Computed values

* CH3CH(CH3)NCH2 adsorbed on the Al-terminated NiAl(100) surface: detailed balance with unit sticking on rev-vdW-DF2 (remark: this method missed its lab check on binding energies) log10 of the thermal desorption rate constant k_des in s⁻¹ at 200 °C -10.6, log10 of the thermal desorption rate constant k_des in s⁻¹ at 300 °C -5.6, log10 of the thermal desorption rate constant k_des in s⁻¹ at 400 °C -2.1
* adsorbed Al(CH3)I2 on θ-CuAl2(101) with mixed Al/Cu termination: detailed balance with unit sticking on r²SCAN+rVV10//rev-vdW-DF2 (remark: the same calculation in rev-vdW-DF2 missed its lab check on binding energies; some starts fell apart, so it may be short-lived) log10 of the thermal desorption rate constant k_des in s⁻¹ at 200 °C -1.9, log10 of the thermal desorption rate constant k_des in s⁻¹ at 300 °C 1.4, log10 of the thermal desorption rate constant k_des in s⁻¹ at 400 °C 3.7